Simulation summary

| Compound | Space group | observed | Method | Result |
|---|---|---|---|---|
| AlBaS<sub>4</sub>Y | P2<sub>1</sub>/m | - | r2SCAN+rVV10 shifted to the HSE06 gap | long-wavelength limit of the optical refractive index n<sub>∞</sub> 2.26; electronic part of the relative permittivity (ε<sub>el</sub>) 5.13; n at 589 nm 2.36; long-wavelength Δn 0.065; double refraction for 589 nm light 0.064; Abbe coefficient 18 |
| beta-antimony tribromide | - | SbBr3 (phase not stated): refractive index = 1.74 (at 589 nm, anisotropic crystal), size of the birefringence = 0.05 (at 589 nm) | r2SCAN+rVV10 shifted to the HSE06 gap | long-wavelength limit of the optical refractive index n<sub>∞</sub> 2.18; electronic part of the relative permittivity (ε<sub>el</sub>) 4.74; n at 589 nm 2.29; long-wavelength Δn 0.134; double refraction for 589 nm light 0.164; Abbe coefficient 14 |
| lithium gadolinium tetraphosphate | C2/c | - | r2SCAN shifted to the HSE06 gap | long-wavelength limit of the optical refractive index n<sub>∞</sub> 1.57; electronic part of the relative permittivity (ε<sub>el</sub>) 2.46; n at 589 nm 1.58; long-wavelength Δn 0.025; double refraction for 589 nm light 0.026; Abbe coefficient 100 |
| Ba2RuIrO6 | R-3m | - | r2SCAN shifted to the HSE06 gap | long-wavelength limit of the optical refractive index n<sub>∞</sub> 3.42; electronic part of the relative permittivity (ε<sub>el</sub>) 11.7; n at 589 nm 1.42; long-wavelength Δn 0.395; double refraction for 589 nm light 1.114; direct absorption onset at α = 1 μm⁻¹ 1.30 eV |